| compound | space group | functional | result |
|---|---|---|---|
| Rb$_{3}$Ca$_{2}$PaO$_{6}$ | C2/m | DFT (r2SCAN) | electrons per atom (filled shells, O 2p) 5.1; band centre from the valence band top (filled shells, O 2p) -1.24 eV |
| Zr5Ir3 | P63/mcm | DFT (r2SCAN) | electrons per atom (filled shells, Zr 4d) 3.0; band centre from the Fermi level (filled shells, Zr 4d) -2.34 eV; electrons per atom (filled shells, Ir 5d) 7.9; band centre from the Fermi level (filled shells, Ir 5d) -3.23 eV |
| Pb$_{3}$SnBr$_{6}$Cl$_{2}$ | C2/m | r2SCAN+rVV10 | electrons per atom (filled shells, Pb 6s) 2.0; band centre from the valence band top (filled shells, Pb 6s) -6.98 eV; electrons per atom (filled shells, Pb 6p) 1.3; electrons per atom (filled shells, Sn 5s) 2.0; band centre from the valence band top (filled shells, Sn 5s) -4.93 eV; electrons per atom (filled shells, Sn 5p) 1.4 |
| Cs$_{2}$TlCrF$_{6}$ | Fm-3m | r2SCAN+U | electrons per atom (filled shells, Cs 5p) 5.9; band centre from the valence band top (filled shells, Cs 5p) -6.79 eV; electrons per atom (filled shells, Tl 6s) 1.8; band centre from the valence band top (filled shells, Tl 6s) -2.58 eV; electrons per atom (filled shells, Tl 6p) 0.4; band centre from the valence band top (filled shells, Tl 6p) -4.76 eV |
| Mg3NF3 | Pm-3m | DFT (r2SCAN) | electrons per atom (filled shells, N 2p) 5.2; band centre from the valence band top (filled shells, N 2p) -0.55 eV; electrons per atom (filled shells, F 2p) 5.8; band centre from the valence band top (filled shells, F 2p) -5.35 eV |
| TlTi$_{2}$Br$_{6}$ | C2/m | r2SCAN+U+rVV10 | electrons per atom (filled shells, Tl 6s) 2.0; band centre from the valence band top (filled shells, Tl 6s) -4.89 eV; electrons per atom (filled shells, Tl 6p) 0.8; electrons per atom (filled shells, Ti 3d) 2.5; band centre from the valence band top (filled shells, Ti 3d) -2.13 eV; electrons per atom (filled shells, Br 4p) 5.4 |
| Pd$_{5}$AgAu$_{12}$ | C2/m | DFT (r2SCAN) | electrons per atom (filled shells, Pd 4d) 9.5; band centre from the Fermi level (filled shells, Pd 4d) -2.11 eV; electrons per atom (filled shells, Ag 4d) 9.9; band centre from the Fermi level (filled shells, Ag 4d) -4.48 eV; electrons per atom (filled shells, Au 5d) 9.7; band centre from the Fermi level (filled shells, Au 5d) -4.15 eV |
| Nd$_{2}$Zn$_{3}$Ge$_{6}$ | Cmcm | DFT (r2SCAN) | electrons per atom (filled shells, Ge 4p) 3.0; band centre from the Fermi level (filled shells, Ge 4p) -3.39 eV |
| RhGeSbO$_{6}$ | P-31c | DFT (r2SCAN) | electrons per atom (filled shells, Rh 4d) 7.3; band centre from the valence band top (filled shells, Rh 4d) -2.24 eV; electrons per atom (filled shells, Ge 4s) 0.6; band centre from the valence band top (filled shells, Ge 4s) -9.05 eV; electrons per atom (filled shells, Ge 4p) 0.9; band centre from the valence band top (filled shells, Ge 4p) -6.03 eV |
| La$_{8}$As$_{3}$NS$_{3}$ | R-3m | r2SCAN+rVV10 | electrons per atom (filled shells, La 5d) 1.9; band centre from the Fermi level (filled shells, La 5d) -2.47 eV; electrons per atom (filled shells, La 4f) 0.2; band centre from the Fermi level (filled shells, La 4f) -2.27 eV; electrons per atom (filled shells, As 4s) 1.4; band centre from the Fermi level (filled shells, As 4s) -10.38 eV |
| BiInS2 | R-3m | r2SCAN+rVV10 | electrons per atom (filled shells, Bi 6s) 2.0; band centre from the Fermi level (filled shells, Bi 6s) -10.80 eV; electrons per atom (filled shells, Bi 6p) 2.7; band centre from the Fermi level (filled shells, Bi 6p) -2.77 eV; electrons per atom (filled shells, In 5s) 0.9; band centre from the Fermi level (filled shells, In 5s) -7.08 eV |
| PdAu$_{2}$Bi$_{2}$Sb$_{2}$ | C2/m | r2SCAN+rVV10 | electrons per atom (filled shells, Bi 6p) 3.1; band centre from the Fermi level (filled shells, Bi 6p) -3.27 eV; electrons per atom (filled shells, Sb 5s) 1.8; band centre from the Fermi level (filled shells, Sb 5s) -9.24 eV; electrons per atom (filled shells, Sb 5p) 3.3; band centre from the Fermi level (filled shells, Sb 5p) -3.33 eV |